Simulation summary

Q: What does r2SCAN+rVV10 give for an N atom (in a molecule with no bond to the surface; bonded to 3 C; accepting an H bond from O) of intact adsorbed NMe3 on SiO2(101) (α-cristobalite, single SiOH: 4.9 nm⁻²) (adsorbed at an areal density of 0.61/nm²)?
A: The shortest N–C bond length is 1.46 Å, the largest bond length d(N–C) is 1.47 Å, the H···acceptor distance of the hydrogen bond accepted from O is 1.54 Å and the height above the topmost non-hydrogen atom of the adsorbate-free surface is 1.6 Å.